We ran r2SCAN meta-GGA on InAlP2 (P-4m2) with Ge on 3.12% of the Al sites (3.4×10²⁰ cm⁻³) (ordered alloy, periodic array of neutral dopants, at the undoped r2SCAN lattice, no spin-orbit coupling) (remark: not checked against measurements) and found that its calculated mean energy of the minority-spin Ge s level in the gap (above the valence band edge) is 1.87 eV, its calculated bottom of the minority-spin Ge s level in the gap (above the valence band edge) is 1.62 eV, its calculated top of the minority-spin Ge s level in the gap (above the valence band edge) is 1.95 eV, its filling of the minority-spin Ge s level in the gap is 4 % and its share on Ge of the minority-spin Ge s level in the gap is 27 %.